Calculated properties

Within rev-vdW-DF2, ferromagnetic Ni(111) with subsurface interstitial H (the most weakly bound atom of an adsorbed layer of 10.5 H atoms/nm² (5 per cell), with the others left on the surface, most stable site up to 2.15 Å deep) (remark: this method missed its lab check on pure metals) is found to have an energy with respect to surface-adsorbed H of 0.59 eV.